Relaxed structures from a DFT study of these cases, among others:
- the reaction Ca(C2H5)* + F* + C2H6(g) → Ca(C2H5)2* + HF(g) at a top Ca atom (originally bonded to 7 F) on CaF2(111)
- the reaction Ca(C2H5)2* → Ca vacancy + Ca(C2H5)2(g) at a top Ca atom (originally bonded to 7 F) on CaF2(111)
- the reaction Ca* + 2 F* → Ca vacancy + CaF2(g) at a top Ca atom (originally bonded to 7 F) on CaF2(111)
- the reaction Ca* + 2 F* + 2 C2H6(g) → Ca vacancy + Ca(C2H5)2(g) + 2 HF(g) at a top Ca atom (originally bonded to 7 F) on CaF2(111)
- the etch reaction CaF2(s) + 2 C2H6(g) → Ca(C2H5)2(g) + 2 HF(g) of bulk CaF2 (Fm-3m)
- the reaction Ca(C2H5)* + F* + Zn(C2H5)2(g) → Ca(C2H5)2* + ZnF(C2H5)(g) at a top Ca atom (originally bonded to 7 F) on CaF2(111)
- the reaction Ca* + 2 F* + 2 Zn(C2H5)2(g) → Ca vacancy + Ca(C2H5)2(g) + 2 ZnF(C2H5)(g) at a top Ca atom (originally bonded to 7 F) on CaF2(111)
- a top Ca atom (originally bonded to 7 F) carrying 1 C2H5 (the surface has 1 F fewer) on CaF2(111)

They can include metastable forms and reference structures, such as a clean host or a free molecule. Learned potentials proposed many of the starting structures, and made any amorphous part.

A slab (4 C, 36 Ca, 70 F and 10 H atoms), relaxed in r2SCAN+rVV10 with the first 24 atoms held:
120
Lattice="13.2681 0 0 6.634 11.4905 0 0 0 27.5" pbc="T T F"
F -0.001 0 6.001
F 6.634 0 6
F 3.317 1.915 6
F 9.951 1.915 6.001
F 6.633 3.83 6
F 13.267 3.83 6.002
F 3.317 5.744 6
F 9.951 5.745 6
F 6.634 7.66 6.001
F 13.268 7.66 6.001
F 9.951 9.575 6.001
F 16.585 9.576 6.001
Ca 2.211 -0.001 6.802
Ca 8.845 0 6.802
Ca 5.528 1.914 6.802
Ca 12.162 1.915 6.802
Ca 2.211 3.83 6.802
Ca 8.845 3.83 6.802
Ca 5.528 5.745 6.802
Ca 12.162 5.745 6.802
Ca 8.845 7.66 6.802
Ca 15.479 7.66 6.802
Ca 5.528 9.575 6.802
Ca 12.162 9.575 6.802
F 11.055 -0.001 7.592
F 1.107 1.912 7.591
F 7.741 1.917 7.59
F 4.423 3.832 7.59
F 11.056 3.83 7.59
F 7.74 5.746 7.59
F 14.374 5.743 7.591
F 11.057 7.66 7.596
F 17.689 7.659 7.589
F 7.74 9.576 7.596
F 14.371 9.575 7.591
F 11.056 11.488 7.594
F 5.527 1.913 9.13
F 12.164 1.914 9.133
F 2.212 3.824 9.134
F 8.848 3.835 9.136
F 12.163 5.742 9.137
F 5.532 5.75 9.134
F 8.846 7.662 9.136
F 15.476 7.661 9.133
F 12.16 9.576 9.138
F 18.794 9.573 9.136
F 8.848 11.488 9.139
F 15.473 11.489 9.135
Ca 11.055 -0.001 9.923
Ca 1.108 1.908 9.924
Ca 7.739 1.918 9.92
Ca 4.425 3.832 9.918
Ca 11.059 3.829 9.922
Ca 7.741 5.749 9.923
Ca 14.374 5.742 9.923
Ca 11.057 7.663 9.932
Ca 17.688 7.662 9.921
Ca 7.743 9.577 9.933
Ca 14.365 9.575 9.923
Ca 11.053 11.486 9.93
F 6.624 0.009 10.715
F 3.329 1.912 10.715
F 9.95 1.914 10.704
F 6.633 3.83 10.705
F 13.273 3.819 10.713
F 3.316 5.742 10.703
F 9.958 5.754 10.719
F 6.637 7.669 10.718
F 13.265 7.656 10.713
F 9.95 9.57 10.726
F 16.573 9.576 10.713
F 6.631 11.486 10.712
F 7.746 1.925 12.249
F 4.427 3.839 12.25
F 11.057 3.822 12.246
F 7.737 5.74 12.246
F 17.681 7.654 12.242
F 11.051 0.002 12.252
F 1.125 1.89 12.254
F 14.376 5.741 12.25
F 11.071 7.68 12.285
F 7.752 9.595 12.281
F 14.34 9.578 12.255
F 11.04 11.471 12.283
Ca 6.645 0.023 13.042
Ca 3.332 1.937 13.04
Ca 9.956 1.916 13.041
Ca 6.64 3.84 13.041
Ca 13.274 3.817 13.039
Ca 9.953 5.739 13.045
Ca 16.585 5.749 13.041
Ca 6.625 7.66 13.042
Ca 16.572 9.574 13.037
Ca 13.268 7.651 13.053
Ca 9.95 9.57 13.085
Ca 19.898 11.486 13.055
F 8.847 0.006 13.83
F 5.537 1.93 13.826
F 12.165 1.914 13.84
F 2.216 3.836 13.831
F 8.849 3.832 13.842
F 5.527 5.75 13.84
F 12.168 5.71 13.826
F 8.826 7.629 13.827
F 15.478 7.66 13.838
F 18.761 9.558 13.818
C 2.203 0.083 14.615
C 12.254 9.617 14.614
H 13.342 9.633 14.838
H 3.268 0.127 14.922
H 1.841 1.096 14.893
H 11.935 10.618 14.97
H 11.965 7.578 15.428
H 8.426 9.559 15.437
H 10.539 8.562 15.532
H 7.053 10.618 15.515
C 11.633 8.61 15.607
C 8.148 10.607 15.605
H 11.85 8.818 16.661
H 8.356 10.814 16.661

A slab (4 C, 36 Ca, 70 F and 10 H atoms), relaxed in r2SCAN+rVV10 with the first 24 atoms held:
120
Lattice="13.2681 0 0 6.634 11.4905 0 0 0 27.5" pbc="T T F"
F -0.001 0 6.001
F 6.634 0 6
F 3.317 1.915 6
F 9.951 1.915 6.001
F 6.633 3.83 6
F 13.267 3.83 6.002
F 3.317 5.744 6
F 9.951 5.745 6
F 6.634 7.66 6.001
F 13.268 7.66 6.001
F 9.951 9.575 6.001
F 16.585 9.576 6.001
Ca 2.211 -0.001 6.802
Ca 8.845 0 6.802
Ca 5.528 1.914 6.802
Ca 12.162 1.915 6.802
Ca 2.211 3.83 6.802
Ca 8.845 3.83 6.802
Ca 5.528 5.745 6.802
Ca 12.162 5.745 6.802
Ca 8.845 7.66 6.802
Ca 15.479 7.66 6.802
Ca 5.528 9.575 6.802
Ca 12.162 9.575 6.802
F 4.421 -0.001 7.595
F 11.054 0 7.59
F 1.108 1.912 7.594
F 7.739 1.917 7.589
F 4.423 3.831 7.593
F 11.056 3.83 7.589
F 7.74 5.746 7.59
F 14.374 5.743 7.591
F 4.422 7.66 7.59
F 11.058 7.658 7.594
F 7.74 9.577 7.594
F 14.372 9.574 7.59
F 8.835 -0.001 9.134
F 5.525 1.913 9.133
F 12.166 1.915 9.132
F 2.213 3.823 9.137
F 8.846 3.835 9.134
F 12.166 5.738 9.137
F 5.531 5.751 9.136
F 8.846 7.662 9.134
F 15.477 7.66 9.133
F 12.16 9.578 9.135
F 18.794 9.575 9.134
F 8.848 11.489 9.14
Ca 4.418 -0.001 9.933
Ca 11.05 0 9.917
Ca 1.113 1.908 9.93
Ca 7.738 1.919 9.917
Ca 4.422 3.828 9.928
Ca 11.059 3.827 9.92
Ca 7.741 5.75 9.922
Ca 14.376 5.742 9.923
Ca 11.061 7.659 9.924
Ca 17.689 7.662 9.921
Ca 7.743 9.579 9.928
Ca 14.366 9.574 9.922
F 6.619 0.007 10.718
F 13.259 0 10.704
F 3.325 1.909 10.728
F 9.951 1.914 10.699
F 6.632 3.832 10.705
F 13.279 3.811 10.72
F 3.319 5.744 10.706
F 9.957 5.753 10.713
F 6.64 7.676 10.72
F 13.266 7.658 10.708
F 9.956 9.567 10.715
F 16.573 9.575 10.71
F 11.041 0 12.245
F 7.751 1.924 12.241
F 11.053 3.825 12.241
F 7.739 5.744 12.244
F 14.374 5.749 12.245
F 17.685 7.662 12.245
F 1.134 1.869 12.284
F 4.423 3.833 12.261
F 11.076 7.666 12.272
F 7.76 9.616 12.276
F 14.345 9.578 12.254
F 11.029 11.469 12.298
Ca 6.648 0.023 13.04
Ca 9.949 1.92 13.037
Ca 6.639 3.843 13.038
Ca 13.271 3.821 13.039
Ca 9.953 5.737 13.043
Ca 16.585 5.752 13.038
Ca 6.63 7.668 13.045
Ca 16.571 9.574 13.04
Ca 19.868 11.488 13.037
Ca 3.325 1.92 13.084
Ca 13.271 7.652 13.054
Ca 9.965 9.545 13.056
F 8.847 0.006 13.831
F 5.564 1.93 13.817
F 12.153 1.92 13.829
F 8.848 3.834 13.84
F 15.469 3.859 13.822
F 12.166 5.709 13.825
F 5.53 5.756 13.837
F 8.827 7.637 13.819
F 15.479 7.663 13.84
F 18.776 9.57 13.825
C 12.226 9.62 14.603
C 8.788 11.42 14.748
H 13.292 9.757 14.882
H 11.779 10.594 14.892
H 9.199 10.469 15.145
H 7.751 11.328 15.133
H 3.87 1.127 15.469
H 2.339 2.012 15.466
H 12.116 7.595 15.49
H 10.586 8.417 15.473
C 2.788 1.024 15.638
C 11.662 8.588 15.604
H 2.687 0.849 16.715
H 11.797 8.859 16.658

A slab (4 C, 36 Ca, 70 F and 10 H atoms), relaxed in r2SCAN+rVV10 with the first 24 atoms held:
120
Lattice="13.2681 0 0 6.634 11.4905 0 0 0 27.5" pbc="T T F"
F -0.001 0 6.001
F 6.634 0 6
F 3.317 1.915 6
F 9.951 1.915 6.001
F 6.633 3.83 6
F 13.267 3.83 6.002
F 3.317 5.744 6
F 9.951 5.745 6
F 6.634 7.66 6.001
F 13.268 7.66 6.001
F 9.951 9.575 6.001
F 16.585 9.576 6.001
Ca 2.211 -0.001 6.802
Ca 8.845 0 6.802
Ca 5.528 1.914 6.802
Ca 12.162 1.915 6.802
Ca 2.211 3.83 6.802
Ca 8.845 3.83 6.802
Ca 5.528 5.745 6.802
Ca 12.162 5.745 6.802
Ca 8.845 7.66 6.802
Ca 15.479 7.66 6.802
Ca 5.528 9.575 6.802
Ca 12.162 9.575 6.802
F 11.055 -0.001 7.591
F 1.107 1.912 7.591
F 7.74 1.917 7.59
F 4.424 3.832 7.59
F 11.057 3.829 7.59
F 7.74 5.746 7.59
F 14.374 5.743 7.591
F 4.421 7.66 7.59
F 11.057 7.66 7.595
F 7.74 9.576 7.596
F 14.37 9.575 7.591
F 11.056 11.489 7.594
F 5.527 1.913 9.131
F 12.165 1.913 9.133
F 2.213 3.823 9.134
F 8.848 3.836 9.135
F 12.162 5.743 9.135
F 5.532 5.751 9.135
F 8.846 7.662 9.137
F 15.476 7.662 9.133
F 12.159 9.576 9.138
F 18.794 9.574 9.136
F 8.848 11.488 9.138
F 15.473 11.488 9.133
Ca 1.109 1.908 9.923
Ca 7.739 1.918 9.92
Ca 4.425 3.831 9.919
Ca 11.059 3.829 9.921
Ca 7.742 5.749 9.923
Ca 14.373 5.743 9.923
Ca 11.057 7.664 9.932
Ca 17.688 7.661 9.921
Ca 7.742 9.578 9.932
Ca 14.366 9.575 9.922
Ca 11.054 11.485 9.93
Ca 17.688 11.489 9.922
F 6.625 0.008 10.715
F 3.329 1.911 10.716
F 9.949 1.913 10.702
F 6.634 3.829 10.704
F 13.274 3.82 10.712
F 3.316 5.743 10.702
F 9.959 5.755 10.72
F 6.638 7.672 10.72
F 13.264 7.656 10.713
F 9.948 9.571 10.726
F 16.574 9.576 10.712
F 6.631 11.485 10.712
F 7.746 1.922 12.249
F 4.427 3.84 12.249
F 11.055 3.819 12.244
F 7.737 5.739 12.245
F 17.682 7.654 12.244
F 11.051 0.002 12.25
F 1.124 1.889 12.254
F 14.378 5.742 12.25
F 11.07 7.685 12.286
F 7.752 9.598 12.285
F 14.343 9.579 12.253
F 11.044 11.465 12.285
Ca 6.646 0.02 13.043
Ca 3.331 1.936 13.042
Ca 9.955 1.917 13.04
Ca 6.639 3.839 13.041
Ca 13.274 3.817 13.038
Ca 9.955 5.738 13.045
Ca 16.583 5.75 13.04
Ca 6.625 7.659 13.044
Ca 16.571 9.575 13.038
Ca 13.269 7.654 13.054
Ca 9.946 9.57 13.081
Ca 19.894 11.488 13.053
F 8.848 0.005 13.831
F 5.537 1.93 13.824
F 12.164 1.914 13.839
F 2.214 3.835 13.829
F 8.849 3.832 13.841
F 5.528 5.749 13.84
F 12.167 5.708 13.82
F 8.825 7.626 13.827
F 15.478 7.662 13.84
F 18.761 9.561 13.821
C 2.203 0.097 14.615
C 12.246 9.619 14.622
H 3.252 0.242 14.942
H 1.746 1.08 14.86
H 13.31 9.769 14.901
H 11.792 10.583 14.932
H 10.642 8.337 15.45
H 12.207 7.591 15.505
H 8.624 9.566 15.493
H 7.138 10.461 15.478
C 11.705 8.561 15.608
C 8.221 10.58 15.611
H 11.801 8.835 16.666
H 8.366 10.84 16.666

A molecule (4 C, 1 Ca and 10 H atoms), relaxed in r2SCAN+rVV10:
15
pbc="F F F"
Ca 0.723 0.609 -0.292
C -1.207 1.506 0.675
C -0.349 1.514 1.949
H -1.606 2.508 0.49
H -2.064 0.839 0.818
H 0.502 2.217 1.875
H 0.089 0.521 2.168
H -0.851 1.792 2.885
C 1 -1.693 -0.59
C 0.49 -1.388 -2.007
H 1.957 -2.219 -0.646
H 0.294 -2.359 -0.085
H 1.203 -0.769 -2.583
H -0.467 -0.83 -2
H 0.287 -2.248 -2.658

A molecule (4 C, 1 Ca and 10 H atoms), relaxed in r2SCAN+rVV10:
15
pbc="F F F"
Ca 0.303 -0.929 -0.042
C 1.887 0.748 0.349
C 2.098 0.643 -1.17
H 1.543 1.757 0.598
H 2.839 0.596 0.867
H 1.163 0.824 -1.733
H 2.824 1.333 -1.62
H 2.455 -0.359 -1.478
C -1.972 -0.474 -0.335
C -2.044 -0.822 1.16
H -2.673 -1.101 -0.894
H -2.281 0.565 -0.482
H -1.334 -0.225 1.766
H -1.798 -1.883 1.354
H -3.009 -0.672 1.66
